Calculated properties

PBEsol ΔSCF on r2SCAN+rVV10 geometries run on monoclinic HfO2 (-111) surface after fluorination (18.3 × 10¹⁴ F atoms/cm²), surface Hf atom (bonded to 3 O and 4 F, and to F of the adsorbate; 2.2 Å below the adsorbate-free surface's top heavy atom) beside reacted F2 (split into 2 × F (on Hf)), adsorption density 0.76 nm⁻² (remark: its lab check passed, but had no case like this; the surface is metastable, as it has a lower form; its calibration, in a metal, may not carry over; other products may be lower; less sure for a transition metal in a compound) finished: EB(Hf 4f7/2) (adsorbate-free surface E_vac = 0, calibrated to one experimental line) = 24.45 eV
r2SCAN ΔSCF on r2SCAN+rVV10 geometries run on low-cristobalite SiO2(101) covered with NH2 at an areal density of 4.9 nm⁻², Hf atom (in Cl3Hf; bonded to 3 Cl, and to 3 N of the surface) of the adsorbed product of the step N-H* + HfCl4 → N-HfCl3* + HCl, adsorption density 0.61 nm⁻² (remark: its lab check passed, but had no case like this; one of several forms of this termination; the surface is metastable, as it has a lower form; its calibration, in a metal, may not carry over; the product may have lower forms; less sure for a transition metal in a compound) finished: EB(Hf 4f7/2) (adsorbate-free surface E_vac = 0, calibrated to one experimental line) = 21.06 eV